Sr2CrWO6 [#14] by r2SCAN+U -> other spins edge below the valence band top 1.24 eV, other spins edge above the conduction band bottom 0.83 eV
Heusler DyAu2In by r2SCAN meta-GGA -> states at the Fermi level 0.38 per eV per atom
α-CaZn2(PO4)2 by r2SCAN meta-GGA -> electron density of states mass 0.53 m_e, effective density of conduction states at 300 K 9.6e+18 per cm³, distance to the next conduction band 1.88 eV, hole mass 5.9 m_e, hole density of states mass 8.0 m_e, effective density of valence states at 300 K 5.7e+20 per cm³
NiI2F2 [#65] by r2SCAN+U+rVV10 -> reflectance (450 nm) 46 %, reflectance (550 nm) 42 %, reflectance (633 nm) 37 %, reflectance (650 nm) 37 %
Ba3Yb2O5Cl2 [#139] by r2SCAN shifted to the HSE06 gap -> refractive index at long wavelengths 1.76, electronic permittivity 3.09, refractive index at 589 nm 1.77, birefringence at long wavelengths 0.009, birefringence at 589 nm 0.011, Abbe number 69
BaIrN [#131] by r2SCAN meta-GGA -> interband ε2 (0.5 eV) 12, interband ε2 (0.75 eV) 7.6, interband ε2 (1 eV) 6.6, interband ε2 (1.25 eV) 8.6, interband ε2 (1.5 eV) 8.9, interband ε2 (2 eV) 4.2
Na4Sc3CrO8 [#166] by r2SCAN+U -> nearest neighbours (Cr–O) 2.06 Å, nearest neighbours (Sc–O) 2.11 Å, nearest neighbours (Na–O) 2.39 Å
Ba3BiP [P21/c] by r2SCAN+rVV10 -> calculated least direct gap with spin-orbit coupling 0.89 eV
Tl2BaMoCl8 [#10] by r2SCAN+U+rVV10 -> mean electron mass 2.10 electron masses
Ag14Mg2Te9 [P-1] by HSE06 hybrid DFT -> calculated least direct gap 0.65 eV, calculated band gap with spin-orbit coupling 0.44 eV, calculated least direct gap with spin-orbit coupling 0.44 eV
HgVSbCl6 [#149] by r2SCAN+U+rVV10 shifted to the HSE06 gap -> refractive index at 589 nm (across c) 1.83, refractive index at 589 nm (along c) 1.82
Na3Ba2NpO6 [#12] by r2SCAN meta-GGA -> energy above hull 47 meV/atom, cohesive energy 4.97 eV/atom, density 5.49 g/cm³, formation energy with spin-orbit coupling -2.593 eV/atom
Cs2GaNpBr6 [#12] by r2SCAN+U -> volume 40.2 Å³ per atom
NiPt3Si4 [#11] by r2SCAN meta-GGA -> interband ε2 (0.5 eV) 37, interband ε2 (0.75 eV) 21, interband ε2 (1 eV) 16, interband ε2 (1.25 eV) 12, interband ε2 (1.5 eV) 12, interband ε2 (2 eV) 14
ZrMnGa5 [#123] by r2SCAN meta-GGA -> quadrupole coupling size (Mn) 15.5 MHz, highest NQR line (Mn) 4.65 MHz
Fr3Fe2Cl8 [C2/m] by r2SCAN+U+rVV10 -> net moment 0.69 μB per atom